First-principles data

| crystal | symmetry | method | result |
|---|---|---|---|
| Li₂TaNbOs₂Si₂ | #115 | r²SCAN | mean electron mass 0.33 electron masses |
| Sc₆NiRh | #139 | r²SCAN | net moment 0.50 μB per atom |
| Cs₂Ca₂BiSb | #99 | r2SCAN+rVV10 | nearest neighbours (Ca–Sb) 3.17 Å; nearest neighbours (Ca–Bi) 3.21 Å; nearest neighbours (Cs–Bi) 3.91 Å; nearest neighbours (Cs–Sb) 3.93 Å |
| CaPo | Fm-3m | r2SCAN shifted to the HSE06 gap + spin-orbit coupling | direct absorption at 589 nm 2.5 per μm; efficiency of an ideal solar cell 0.5 μm thick by direct absorption 16.8 % |
| ScZnSi | Pnma | r²SCAN | unscreened plasma energy of free electrons 3.16 eV; least unscreened plasma energy over polarisations 2.94 eV; lowest plasmon 15.74 eV; sunlight absorbed by an opaque piece 47 %; daylight through a 10 nm film 26 %; width of hyperbolic range 0.00 eV |
| C₇H₁₀NO₅P | #2 | r2SCAN+rVV10 | energy of formation -0.65 eV per atom |
| BaLaNpO6 | P-31c | r²SCAN | mean Bader charge (Ba) 1.68 e; mean Bader charge (La) 2.16 e; mean Bader charge (Np) 2.89 e; mean Bader charge (O) -1.12 e |
| MnV4Se8 | F-43m | r²SCAN | net moment 0.85 μB per atom |
| Co2TaTe3 | P21/m | r2SCAN+rVV10 | electrons per atom (filled shells, Te 5p) 4.3; band centre from the Fermi level (filled shells, Te 5p) -3.62 eV |
| TaV8W3 | P3m1 | r²SCAN | resistivity times mean free path along worst axis 20.0 ×10⁻¹⁶ Ω m² |
| CaPtGa₂ | #63 | r²SCAN | states at the Fermi level 0.42 per eV per atom |
| Sc₃C₂ | #167 | r²SCAN | absorption of a small sphere in water (400 to 700 nm) 17 μm²/μm³; absorption of a small sphere in water (700 to 1350 nm) 5.5 μm²/μm³ |